Computed values

Cu₂O(100) with a bridging OH density of 5.6 nm⁻², as a model of the native oxide on Cu, reaction Hf(NMe2)4 → Hf(NMe2)3* + NMe2* (Hf(NMe2)4 = tetrakis(dimethylamido)hafnium) at a full inhibitor layer of 3-hexyne (bound by hexyne + H* → C6H11*; 2.8 per nm²), 1.43 nm² cell, gas at 10 Pa; transition-state theory on HSE06-D3(BJ)//r²SCAN+rVV10 (remark: not checked against measurements; a higher saddle may lie on the way; a product has no bond to the surface, and might desorb; a surface atom is drawn up, over an unknown barrier; an unconfirmed saddle; the product can fall back, so it assumes a further step that takes 1 s; with estimated vibrations); log10 of the net rate per site in s⁻¹ at 150 °C, ignoring competing reactions -34.9; log10 of the net rate per site in s⁻¹ at 250 °C, ignoring competing reactions -31.2; log10 of the net rate per site in s⁻¹ at 350 °C, ignoring competing reactions -29.1
O₂ molecule at an interstitial site in amorphous InGaZnO with an In:Ga:Zn ratio of 3:1:2, at a site beside a void where it rests at charge 0 as a triplet O2 molecule, with O bonded to no metal, and O bonded to no metal; HSE06 (relaxed in HSE06) (remark: a learned potential made the glass; not checked against measurements, and a related check on crystals missed; one site in one model); Ec − ε(0/2−) 0.06 eV; Ec − ε(0/−) 0.31 eV; Ec − ε(−/2−) -0.18 eV
amorphous In-Ga-Zn oxide (In:Ga:Zn = 1:4:1), O atom (neighbours Ga at 1.89 Å (which has 4 O), Ga at 1.91 Å (5 O), Ga at 2.03 Å (4 O); 2.38 Å from the defect) at interstitial H (charge -1; as H on metal; nearest metals Zn at 1.6 Å, Ga at 1.8 Å, Ga at 2.7 Å, Ga at 3.4 Å and Ga at 3.4 Å); r2SCAN (remark: not checked against measurements; a learned potential made the glass; usually not the lowest form at this charge; without the cell's charged background, about 0.2 eV higher per unit of positive charge; with the core hole its sign may differ); initial-state O 1s binding energy relative to the average for oxygen in the defect-free film 0.40 eV; O 1s BE shift (initial state only, same atom, defective minus pristine) -0.92 eV
the gas-phase ion-pair formation e⁻ + FeCpH → FeCp⁺ + H⁻ + e⁻; PBE0-D3(BJ)//ωB97X-D3(BJ) (remark: not checked against measurements); minimum energy thermochemically required for the reaction at 0 K 9.05 eV
amorphous InGaZnO4, In atom (bonded to 5 O; 2.81 Å from the defect) at an O vacancy holding one H (charge -1; as H on metal; the missing O was bonded to 3 In and 1 Zn; nearest metals In at 2.1 Å, Zn at 2.3 Å, In at 2.5 Å, In at 2.8 Å and Ga at 3.0 Å); r2SCAN (remark: not checked against measurements; a learned potential made the glass; it may ionize in a larger cell; metals trap two of the electrons, and in HSE06 such forms are almost never as stable as charge +1; includes a lasting rearrangement of the glass; without the cell's charged background, about 0.2 eV higher per unit of positive charge; with the core hole its sign may differ); initial-state In 1s binding energy relative to the average for indium in the defect-free film 0.48 eV; In 1s BE shift (initial state only, same atom, defective minus pristine) 0.20 eV
the aqueous oxidation of the Si-Ge bond of SiH2(GeH3)-GeH3 (a cluster model of SiGe) by HO2⁻, 3 further explicit waters, etchant at 1 mol/L, multistep oxidation; r²SCAN-D4/SMD//B3LYP-D4 (remark: this method missed its lab check; ωB97M-V's barriers for Ge and SiGe are far above those from measured etch rates); free energy of activation ΔG_act (25 °C, max. rise from reactants or any prior minimum) 29.0 kJ mol⁻¹; log10 of the Eyring rate constant per bond (s⁻¹) at 25 °C and 1 M etchant 7.7
non-crystalline In–Ga–Zn oxide with [In]:[Ga]:[Zn] = 3:2:1, Ga atom (neighbours O at 1.81, 1.85 and 1.89 Å; H at 1.61 Å; nearest metal Ga at 3.19 Å; 1.61 Å from the defect) at an O vacancy holding two H (charge +2; as one H on metal and a hydroxyl; the missing O was bonded to 2 In, 1 Ga and 1 Zn; nearest metals Ga at 1.9 Å, Zn at 2.4 Å, In at 2.7 Å, In at 3.0 Å and In at 3.7 Å); r2SCAN (remark: not checked against measurements; a learned potential made the glass; without the cell's charged background, about 0.2 eV higher per unit of positive charge; with the core hole its sign may differ); initial-state Ga 1s binding energy relative to the average for gallium in the defect-free film 0.38 eV; Ga 1s BE shift (initial state only, same atom, defective minus pristine) 0.45 eV
low quartz (SiO₂), Ir_Si, charge 0, spin 3/2, about C1 symmetry, nucleus: O with 1 Si at 1.62 Å and 1 Ir at 1.86 Å, 1.86 Å from the atom with the most spin, mean of 2 alike; HSE06; isotropic part of the ¹⁷O hyperfine tensor -7.21 MHz; uniaxial hyperfine constant b of the oxygen-17 nucleus (A∥ = a + 2b) -7.45 MHz; electric quadrupole interaction constant eQV_zz/h of O-17 -4.77 MHz; η_EFG 0.61; integrated spin magnetization in the atom's Voronoi volume 0.235 electrons; l = 0 projected spin population in the atom's PAW sphere 0.004 electrons
Al (single atom) / free-standing pristine 1L 1T-HfSe₂, where it lands, in a periodic sheet of 48 atoms; HSE06+rVV10 on r²SCAN+rVV10 geometries (remark: the spin state depends on the k-mesh); highest occupied level relative to vacuum on the atom side -4.91 eV; ε_LUMO relative to E_vac on the atom's side -4.67 eV
the reaction Ti(C6H6)2(g) + 3 [Al(CH3)2Cl]2(g) + 9/2 H2(g) → Al3Ti(s) + 3 Al(CH3)Cl2(g) + 2 C6H6(g) + 9 CH4(g); RPBE//rev-vdW-DF2 (remark: this method missed its lab check, putting depositions too far uphill); electronic energy change of the reaction, ΔE -4.97 eV; reaction free energy at 200 °C with each gas at 1 bar -7.68 eV; reaction free energy at 300 °C with each gas at 1 bar -8.35 eV; reaction free energy at 400 °C with each gas at 1 bar -8.98 eV
amorphous GaZnO_x (Ga/Zn = 1/5), Ga atom (bonded to 4 O; 3.86 Å from the defect) at an O vacancy holding two H (charge +2; as one H on metal and a hydroxyl; the missing O was bonded to 4 Zn; nearest metals Zn at 2.1 Å, Zn at 2.2 Å, Zn at 2.3 Å, Zn at 2.8 Å and Zn at 3.7 Å); r2SCAN (remark: not checked against measurements; a learned potential made the glass; without the cell's charged background, about 0.2 eV higher per unit of positive charge; with the core hole its sign may differ); initial-state Ga 1s binding energy relative to the average for gallium in the defect-free film 0.14 eV; Ga 1s BE shift (initial state only, same atom, defective minus pristine) 0.07 eV
gas-phase reaction MoOCl4 + Si(OH)(CH3)(OSiH3)2 → Mo(OSi(CH3)(OSiH3)2)(OH)Cl4, second reactant: a molecular model of a silanol beside a methyl; surface modeled: a low-k organosilicate; ωB97M-V//ωB97X-D3(BJ) (remark: not checked against measurements); ΔH of reaction at 298 K 30.3 kJ mol⁻¹; Gibbs free energy of reaction at 100 °C and 1 bar 105.8 kJ mol⁻¹; Gibbs free energy of reaction at 200 °C and 1 bar 126.3 kJ mol⁻¹; Gibbs free energy of reaction at 300 °C and 1 bar 146.6 kJ mol⁻¹; Gibbs free energy of reaction at 400 °C and 1 bar 166.8 kJ mol⁻¹